A neutral Li interstitial in NaAcTe2 (R-3m) (28-atom cell) was studied in PBEsol (remark: doubtful), where its net spin moment of the cell equals 0.189 μB and its largest spin moment on one atom equals 0.012 μB.